Calculated properties

[DFT-r2SCAN] Al₆GeW in No. 200: 400–700 nm absorption cross section per volume of a sphere in water in the small-particle limit = 6.5 μm²/μm³, 700–1350 nm absorption cross section per volume of a sphere in water in the small-particle limit = 2.2 μm²/μm³